[hybrid DFT (HSE06)] CaNi3ZnAl [#10], -1.5% uniaxial strain along [100]: N(E) within ~0.2 eV of E_F = 0.382 states/eV per atom
[WC] NbIr2Cu [#123]: N(E) within ~0.2 eV of E_F = 0.249 states/eV per atom, average v_F = 5.041 10⁵ m/s
[DFT (r2SCAN)] Ag2Co5 [#139] (remark: doubtful: it relaxed to a cell whose proportions differ from the given one's by over 8%): N(E) within ~0.2 eV of E_F = 0.709 states/eV per atom, spin polarization near E_F = -64.15 %, shear modulus (VRH average) = 61.57 GPa, aggregate Young's modulus Y (VRH) = 162.8 GPa, C11 = 226.9 GPa, C12 = 96.80 GPa
[HSE03] Ti2InN [R-3m]: N(E) within ~0.2 eV of E_F = 0.446 states/eV per atom, average v_F = 3.080 10⁵ m/s
[hybrid DFT (HSE06)] L12 TiIr3 [#221], at 10 GPa: N(E) within ~0.2 eV of E_F = 0.469 states/eV per atom, average v_F = 5.951 10⁵ m/s
[AM05] Sn2V2CGe3 [#25], on the lattice of Sn2Si2CGe3: N(E) within ~0.2 eV of E_F = 0.788 states/eV per atom, spin polarization near E_F = 20.96 %, largest local spin magnetic moment μ_spin = 0.625 μ_B
[optB88-vdW] ZrTiMo [#107]: N(E) within ~0.2 eV of E_F = 1.534 states/eV per atom, average v_F = 2.405 10⁵ m/s
[hybrid DFT (HSE06)] CaAg2Ge2 [#139], +1% uniaxial strain along [110]: N(E) within ~0.2 eV of E_F = 0.263 states/eV per atom, strain energy E_s = 0.266 meV atom⁻¹, stress along the uniaxial loading direction (positive for tension) = 0.604 GPa
[hybrid DFT (HSE06)] Yb2ScInO [#123]: N(E) within ~0.2 eV of E_F = 0.205 states/eV per atom
[vdW-DF2] Mo5RhAl2 [#115]: N(E) within ~0.2 eV of E_F = 0.782 states/eV per atom
[r2SCAN-L] ScIrGa2 [#63], at 6 GPa: N(E) within ~0.2 eV of E_F = 0.574 states/eV per atom
[optB88-vdW] SrMgIn2Zn2 [#164]: N(E) within ~0.2 eV of E_F = 0.415 states/eV per atom
[HISS] PdAuSb2 [#164]: N(E) within ~0.2 eV of E_F = 0.318 states/eV per atom, average v_F = 8.777 10⁵ m/s
[DFT (r2SCAN)] NiAs-type SnCu [P63/mmc], +2% biaxial strain in the (0001) plane: N(E) within ~0.2 eV of E_F = 0.321 states/eV per atom, average v_F = 12.04 10⁵ m/s, half-trace of the in-plane stress tensor (compression negative) = 3.334 GPa
[hybrid DFT (HSE06)] ZrNbV4 [F-43m], +1% uniaxial strain along [111], other dimensions held: N(E) within ~0.2 eV of E_F = 1.459 states/eV per atom, strain energy E_s = 0.662 meV atom⁻¹, stress along the uniaxial loading direction (positive for tension) = 1.240 GPa
[hybrid DFT (HSE06)] Mg7Sn [#187] (remark: doubtful): N(E) within ~0.2 eV of E_F = 0.410 states/eV per atom
[hybrid DFT (HSE06)] IrIn6 [#123], -3% biaxial strain in the (001) plane, other dimensions held: N(E) within ~0.2 eV of E_F = 0.401 states/eV per atom, strain energy E_s = 21.16 meV atom⁻¹, half-trace of the in-plane stress tensor (compression negative) = -5.144 GPa
[DFT (PBEsol)] Sc2WC2 [#15]: N(E) within ~0.2 eV of E_F = 0.468 states/eV per atom, shear modulus (VRH average) = 111.8 GPa, aggregate Young's modulus Y (VRH) = 272.2 GPa, polycrystalline Poisson's ratio ν (Hill average) = 0.217, speed of sound (longitudinal, polycrystalline) = 6.538 km s⁻¹, transverse sound velocity v_t of the polycrystalline aggregate = 3.931 km s⁻¹
[BEEF-vdW] La2Ni2Sn [#71]: N(E) within ~0.2 eV of E_F = 0.592 states/eV per atom
[TM] Al2C [#194]: N(E) within ~0.2 eV of E_F = 0.058 states/eV per atom
[r2SCAN+D3(BJ)] AlZn3 [Pm-3m], on the lattice of AlPd3: N(E) within ~0.2 eV of E_F = 0.278 states/eV per atom, average v_F = 13.85 10⁵ m/s
[HSE06+D3(BJ)] MoSbBi [I4/mmm], at 4 GPa (remark: doubtful): N(E) within ~0.2 eV of E_F = 0.424 states/eV per atom
[optB88-vdW] PbIn2S2Te2 [#160]: N(E) within ~0.2 eV of E_F = 0.348 states/eV per atom
[hybrid DFT (HSE06)] AuCd5 [#189], on the lattice of AuAg5: N(E) within ~0.2 eV of E_F = 0.197 states/eV per atom
[vdW-DF-cx] WRuAl2 [#40], on the lattice of WRuIr2 (remark: doubtful): N(E) within ~0.2 eV of E_F = 0.586 states/eV per atom
[revTPSS] LaRu2RhB2 [#65]: N(E) within ~0.2 eV of E_F = 0.494 states/eV per atom
[vdW-DF3-opt2] PtCoO2 delafossite, at 5 GPa: N(E) within ~0.2 eV of E_F = 0.144 states/eV per atom
[DFT (PBEsol)] Ca3Al4Ga2 [#189] (remark: doubtful): N(E) within ~0.2 eV of E_F = 0.382 states/eV per atom
[DFT (r2SCAN)] ordered Al0.5Ga0.5 [#166], on the lattice of MgGa: N(E) within ~0.2 eV of E_F = 0.361 states/eV per atom, average v_F = 14.66 10⁵ m/s, free-carrier plasma energy averaged over all directions = 11.01 eV, unscreened plasma energy in the basal plane = 11.00 eV, intraband plasma frequency ω_p (E ∥ c) = 11.05 eV, direction-averaged ρλ = 6.483 10⁻¹⁶ Ω m²
[HSE12] CuAg [#227], on the lattice of PdAg (remark: doubtful): N(E) within ~0.2 eV of E_F = 0.260 states/eV per atom
[WC] ZnNiP [#139], on the lattice of MgNiP: N(E) within ~0.2 eV of E_F = 0.399 states/eV per atom
[DFT (PBEsol)] Ba2Al6BiSb [#38]: N(E) within ~0.2 eV of E_F = 0.365 states/eV per atom